First-principles data

According to r2SCAN+rVV10, Ru(10-11) [P6<sub>3</sub>/mmc]/ZrSiO<sub>4</sub>(110) [I4<sub>1</sub>/amd] has a shortest distance across of 2.04 Å and an interface dipole of 0.0870 eV.